According to DFT-r2SCAN, Ag2FeSiS4 (Pmn2_1, #31) has a formation enthalpy of -0.49 eV/atom.

At the DFT-r2SCAN level, ordered ScIn1.5Al0.5 (Cmmm, #65) shows a formation enthalpy of -0.44 eV/atom.

According to DFT-r2SCAN, PrSmTe3 (Pnma, #62) has a formation enthalpy of -1.74 eV/atom.

At the DFT-r2SCAN level, Sr3Cu2Si3 (Cmcm, #63) shows a formation enthalpy of -0.40 eV/atom.

At the DFT-r2SCAN level, La5AlTe4 (I4/m, #87) shows a formation enthalpy of -1.55 eV/atom.

According to DFT-r2SCAN, YMo2Al4 (I4/mmm) has a formation enthalpy of -0.42 eV/atom.

At the r2SCAN+U level, Ba3NiO4 (R-3, #148) shows a formation enthalpy of -2.40 eV/atom.

At the DFT-r2SCAN level, Ca4ZrN4 (P-1, #2) shows a formation enthalpy of -1.32 eV/atom.

According to DFT-r2SCAN, LaRhCd3 (Pnma, #62) has a formation enthalpy of -0.40 eV/atom.

At the DFT-PBEsol level, Sc3Au4Ga7 (C2/m, #12) shows a formation enthalpy of -0.55 eV/atom.

At the DFT-r2SCAN level, Sr3Pd2As3 (Cmcm) shows a formation enthalpy of -1.11 eV/atom.

According to DFT-r2SCAN, Ti3CrAl2 (Cmmm, #65) has a formation enthalpy of -0.29 eV/atom.

At the DFT-r2SCAN level, Sc3CuGe3 (C2/m, #12) shows a formation enthalpy of -0.78 eV/atom.

According to DFT-r2SCAN, LaRu2C2 (I4/mmm, #139) has a formation enthalpy of -0.07 eV/atom.

At the DFT-r2SCAN level, TaRhSi (Pnma, #62) shows a formation enthalpy of -0.89 eV/atom.

According to DFT-r2SCAN, Ca6Pd2Ag (P-31m) has a formation enthalpy of -0.35 eV/atom.

According to DFT-r2SCAN, MgGaON (Pca2_1, #29) has a formation enthalpy of -1.68 eV/atom.

At the r2SCAN+U level, Li4Mn3Ti5O16 (P1, #1) shows a formation enthalpy of -2.79 eV/atom.

At the DFT-r2SCAN level, YIn5 (Cmmm, #65) shows a formation enthalpy of -0.28 eV/atom.

At the DFT-HSE06 level, rock salt PbPo shows a formation enthalpy of -0.35 eV/atom.

At the r2SCAN+rVV10 level, Cu2HgSnTe2Se2 (C2, #5) shows a formation enthalpy of -0.23 eV/atom.

At the r2SCAN+rVV10 level, Cs2TeO4 (Pnma, #62) shows a formation enthalpy of -1.58 eV/atom.

At the r2SCAN+rVV10 level, Pd3Pb2Sb (P6_3/mmc, #194) shows a formation enthalpy of -0.34 eV/atom.

At the r2SCAN+rVV10 level, ordered Mg0.75Zn0.25O (Pm-3m, #221) shows a formation enthalpy of -2.67 eV/atom.